First-principles data

When AlGaS3 (Cc, no. 9) is calculated with DFT (r2SCAN), the mean distance from Ga to its 4 nearest neighbours is 2.298 Å and the mean distance from Al to its 4 nearest neighbours is 2.270 Å. We ran hybrid DFT (HSE06) on Mg2AlGa3Te8 (C2, no. 5) and found that its mean distance from Ga to its 4 nearest neighbours is 2.640 Å and its mean distance from Al to its 4 nearest neighbours is 2.628 Å. When In6Ga3BP4As6 (C2, no. 5) is calculated with DFT (r2SCAN), the mean distance from Ga to its 4 nearest neighbours is 2.489 Å and the mean distance from B to its 4 nearest neighbours is 2.133 Å. We ran DFT (PBEsol) on ZnInGaSnN4 (Pm) and found that its mean distance from Ga to its 4 nearest neighbours is 1.973 Å and its mean distance from In to its 4 nearest neighbours is 2.151 Å.